Calculations on the Hf–Mg complex (Hf<sub>In</sub>–Mg<sub>In</sub>) in cubic In<sub>2</sub>O<sub>3</sub> (charge +1, spin 1/2, on the In site with 6 O at a mean 2.18 Å and the In site with 6 O at a mean 2.19 Å, about C1 symmetry, nucleus: In with 5 O at 2.09 to 2.19 Å, 2.58 Å from the atom with the most spin) with DD-PBE0 on HSE06 geometries yield a ¹¹⁵In nuclear quadrupole coupling constant of 147 MHz and a Voronoi spin population of the atom of -0.005 electrons.